According to DFT (PBEsol), GaGeSb2 (space group R-3m) has a formation energy from the elements of 0.06 eV atom⁻¹.
According to DFT (PBEsol), MoP2 (space group C2/m, No. 12) has a formation energy from the elements of -0.62 eV atom⁻¹.
At the DFT (PBEsol) level, TiPdNiGa (space group F-43m, No. 216) shows a formation energy from the elements of -0.59 eV atom⁻¹.
According to DFT (PBEsol), CaMo2O4 (space group Cmcm, No. 63) has a formation energy from the elements of -2.02 eV atom⁻¹.